First-principles data

Q: What does r2SCAN give for the (001) surface plane of Sc$_4$CSn$_2$ (space group No. 139) (d$_{slab}$ = 14.8 Å)?
A: The mean nearest-neighbour (NN) spacing is 2.483 Å, the extent of the slab's atomic coordinates along the surface normal is 11.96 Å and the shortest interatomic distance is 2.225 Å.

Task: estimate the PBEsol result for a (110) thin film of NbRhAl$_2$ (approximately 8 Å thick, indexed in the ordered unit cell, with Cu on the outermost Al sites).
Answer: mean nearest-neighbour (NN) spacing 2.539 Å, thickness t measured between outermost atomic centres 6.010 Å and nearest-neighbour separation between a substitutional atom and the host film 2.570 Å

Q: What does PBEsol give for the (001) surface plane of In$_2$AlSb$_3$ (space group No. 59) (d$_{slab}$ = 10.5 Å)?
A: The mean nearest-neighbour (NN) spacing is 2.929 Å, the extent of the slab's atomic coordinates along the surface normal is 8.882 Å and the shortest interatomic distance is 2.894 Å.

Q: What does HSE06 give for the (010) surface plane of Sr$_2$AlGeP (space group No. 11) (d$_{slab}$ = 4.2 Å)?
A: The mean nearest-neighbour (NN) spacing is 2.602 Å, the extent of the slab's atomic coordinates along the surface normal is 3.249 Å and the shortest interatomic distance is 2.284 Å.

Task: estimate the HSE06 result for the (110) surface plane of Sn$_2$Zr$_3$Se$_8$ (space group No. 12) (d$_{slab}$ = 6.7 Å).
Answer: mean nearest-neighbour (NN) spacing 2.595 Å, extent of the slab's atomic coordinates along the surface normal 4.661 Å and shortest interatomic distance 2.510 Å

Q: What does r2SCAN give for the (110) surface plane of YHf$_4$Ru$_5$ (space group No. 123) (d$_{slab}$ = 6.9 Å)?
A: The mean nearest-neighbour (NN) spacing is 2.729 Å, the extent of the slab's atomic coordinates along the surface normal is 5.171 Å and the shortest interatomic distance is 2.645 Å.

Task: estimate the r2SCAN result for the (10$\bar{1}$0) surface plane of HfZr$_2$ (space group No. 191) (d$_{slab}$ = 4.3 Å).
Answer: mean nearest-neighbour (NN) spacing 2.932 Å, extent of the slab's atomic coordinates along the surface normal 2.834 Å and shortest interatomic distance 2.834 Å

Task: estimate the r2SCAN result for the (10$\bar{1}$0) surface plane of La$_2$Cu$_3$Al (space group No. 194) (d$_{slab}$ = 4.8 Å).
Answer: mean nearest-neighbour (NN) spacing 2.645 Å, extent of the slab's atomic coordinates along the surface normal 3.466 Å and shortest interatomic distance 2.407 Å

Q: What does r2SCAN give for the (110) surface plane of Au$_2$AgAl (space group No. 123) (d$_{slab}$ = 6.6 Å)?
A: The mean nearest-neighbour (NN) spacing is 2.712 Å, the extent of the slab's atomic coordinates along the surface normal is 4.603 Å and the shortest interatomic distance is 2.646 Å.

Task: estimate the r2SCAN result for the (010) surface plane of Ag$_4$CuIn (space group No. 38) (d$_{slab}$ = 7.4 Å).
Answer: mean nearest-neighbour (NN) spacing 2.685 Å, extent of the slab's atomic coordinates along the surface normal 6.703 Å and shortest interatomic distance 2.430 Å

Q: What does HSE06+D3 give for an isolated sheet of Sn$_2$Mo$_2$S$_5$Se$_3$ (space group No. 8) (2-layer-thick film)?
A: The mean nearest-neighbour (NN) spacing is 2.445 Å, the thickness t measured between outermost atomic centres is 10.53 Å and the mean interlayer d-spacing is 6.417 Å.

Q: What does r2SCAN give for the (10-10) surface of Ti6CoSe2 (space group P-62m) (5.9 Å film)?
A: The mean nearest-neighbour (NN) spacing is 2.524 Å, the extent of the slab's atomic coordinates along the surface normal is 4.246 Å and the shortest interatomic distance is 2.335 Å.

Q: What does PBEsol give for the (11-20) surface of InSnBr3 (space group R3c) (8.0 Å film)?
A: The mean nearest-neighbour (NN) spacing is 2.784 Å, the extent of the slab's atomic coordinates along the surface normal is 6.567 Å and the shortest interatomic distance is 2.635 Å.

Task: estimate the HSE06 result for the (100) surface plane of KSrBr$_3$ (space group No. 63) (d$_{slab}$ = 8.8 Å).
Answer: mean nearest-neighbour (NN) spacing 3.021 Å, extent of the slab's atomic coordinates along the surface normal 8.179 Å and shortest interatomic distance 2.893 Å

Task: estimate the PBEsol result for the (11$\bar{2}$0) surface plane of MnFe$_2$Ni (space group No. 187) (d$_{slab}$ = 7.3 Å) (remark: doubtful).
Answer: mean nearest-neighbour (NN) spacing 2.359 Å, extent of the slab's atomic coordinates along the surface normal 6.110 Å and shortest interatomic distance 2.324 Å

Q: What does r2SCAN give for the (100) surface plane of LaPt$_2$Ge (space group No. 63) (d$_{slab}$ = 10.2 Å)?
A: The mean nearest-neighbour (NN) spacing is 2.598 Å, the extent of the slab's atomic coordinates along the surface normal is 8.771 Å and the shortest interatomic distance is 2.406 Å.

Q: What does PBEsol give for the (110) surface of BaB6 (space group Pm-3m) (6.0 Å film)?
A: The mean nearest-neighbour (NN) spacing is 1.867 Å, the extent of the slab's atomic coordinates along the surface normal is 4.605 Å and the shortest interatomic distance is 1.607 Å.

Q: What does PBEsol give for a (11$\bar{2}$0) thin film of HfTe (≈7 Å thick, Te → S substitution at the outermost Te sites)?
A: The mean nearest-neighbour (NN) spacing is 2.641 Å, the thickness t measured between outermost atomic centres is 4.999 Å and the nearest-neighbour separation between a substitutional atom and the host film is 2.531 Å.

Task: estimate the r2SCAN+D3(BJ) result for a sheet of MgPt3O8 (space group R-3m) (1 layer).
Answer: mean nearest-neighbour (NN) spacing 1.994 Å, thickness t measured between outermost atomic centres 1.971 Å and length of lattice vector a 6.161 Å

Q: What does rVV10 give for a 2D sheet of Na2UI6 (space group R-3) (2-layer)?
A: The mean nearest-neighbour (NN) spacing is 3.086 Å, the thickness t measured between outermost atomic centres is 10.56 Å and the mean interlayer d-spacing is 6.921 Å.

Q: What does r2SCAN give for the (001) surface of α-GaBr2 (space group Pnna) (5.0 Å film)?
A: The mean nearest-neighbour (NN) spacing is 2.443 Å, the extent of the slab's atomic coordinates along the surface normal is 3.821 Å and the shortest interatomic distance is 2.340 Å.

Q: What does PBEsol give for a (0001) thin film of TaAlSi (≈11 Å thick, Al → Ge substitution at the outermost Al sites)?
A: The mean nearest-neighbour (NN) spacing is 2.617 Å, the thickness t measured between outermost atomic centres is 9.215 Å and the nearest-neighbour separation between a substitutional atom and the host film is 2.718 Å.

Task: estimate the r2SCAN result for the (100) surface plane of CaRuRhC$_2$ (space group No. 119) (d$_{slab}$ = 7.4 Å).
Answer: mean nearest-neighbour (NN) spacing 2.064 Å, extent of the slab's atomic coordinates along the surface normal 7.081 Å and shortest interatomic distance 1.849 Å

Q: What does r2SCAN give for the (10-10) surface of Mg2Ge (space group P-62m) (6.2 Å film)?
A: The mean nearest-neighbour (NN) spacing is 2.679 Å, the extent of the slab's atomic coordinates along the surface normal is 4.580 Å and the shortest interatomic distance is 2.628 Å.